Computed values

TASK on r2SCAN+rVV10 geometries run on 2H-WSe2 (P63/mmc) with Ta on 3.12% of the W sites (5.0×10²⁰ cm⁻³), bulk layered crystal, periodic array of neutral dopants, at the undoped r2SCAN+rVV10 lattice, no spin-orbit coupling (remark: not checked against measurements) finished: rigid-band EV − EF of the undoped host at the same hole density = 0.265 eV, rigid-band density of states at the Fermi level of the undoped host at the same hole concentration = 4.3e+21 per eV per cm³